{"compound": "L12 CrPt3", "space_group": "Pm-3m", "method": "rVV10", "net moment [μB/atom]": 0.7, "expt.": "saturation moment per atom = 0.545 μB (Cu3Au type, 0 K, ordered state)"}
{"compound": "B2 TiNi", "space_group": "Pm-3m", "method": "BEEF-vdW", "net moment [μB/atom]": 0.0}